DFT results

- chalcopyrite copper thiogallate, Rh_Cu defect, 1 of 8 replaced: PET-OMat-S (machine-learned potential) substitutional energy 1.67 eV
- Cu₃K₂RbAs₂ (R3̄m), P_As defect, 1 of 8 replaced: DFT-r2SCAN substitutional energy -0.08 eV
- AuO (I4₁/a), F_O defect, 1 of 16 replaced: DFT-PBEsol substitutional energy -0.11 eV
- Co₂La (Fd3̄m), Al_Co defect, 1 of 16 replaced: DFT-PBEsol substitutional energy -0.74 eV
- AlB2 (P6/mmm), Mo substituting for Al, 1 in 24: DFT (LDA) (remark: doubtful: it includes the strain energy of another functional's geometry) substitutional energy -1.00 eV
- Bi₂Ba₅OTe (P4/mmm), P_Te defect, 1 of 4 replaced: PET-OMat-S (machine-learned potential) substitutional energy 1.57 eV
- AlGa₂CrO₆ (R3), Pt_Cr defect, 1 of 4 replaced: r²SCAN-L (remark: doubtful: it includes the strain energy of another functional's geometry) substitutional energy 6.15 eV
- ZrLi₂K₂Te₄ (C2), Sb_Zr defect, 1 of 4 replaced: vdW-DF2 (remark: doubtful: it includes the strain energy of another functional's geometry) substitutional energy 3.43 eV